Simulation summary

compound & symmetry & functional & remark & result \\
\hline
Mn$_{5}$Si$_{2}$ & C2/m & r2SCAN meta-GGA & doubtful & N(E) within ~0.4 eV of E$_{F}$ 0.725 states/eV per atom; spin polarization near the Fermi level 39.13 %; largest on-site spin moment 2.861 μB \\
Zr$_{3}$IrCoNiAl$_{3}$ & P-62m & r2SCAN+rVV10 & - & N(E) within ~0.4 eV of E$_{F}$ 0.480 states/eV per atom \\